{"formula": "an In vacancy near the interface of amorphous HfO2 on amorphous In3GaZn2O8", "case": "3.2 Å into the amorphous In3GaZn2O8 from interface 1", "xc": "TASK", "remark": "one site in one model; a metastable level in HSE06; the glass itself may hold the carrier; the same calculation in HSE06 missed its lab check", "transition level above valence band of amorphous In3GaZn2O8 (-1/-2) [eV]": 0.80, "transition level above valence band of amorphous In3GaZn2O8 (-2/-3) [eV]": 0.57}
{"formula": "V_O defect in the interface region of a-Al2O3 on a-In3GaZn2O8", "case": "d_int = 0.4 Å (in a-In3GaZn2O8, from interface #1)", "xc": "TASK", "remark": "one site in one model; a metastable level in HSE06; the glass itself may hold the carrier; the same calculation in HSE06 missed its lab check", "transition level above valence band of amorphous In3GaZn2O8 (+1/0) [eV]": 1.30}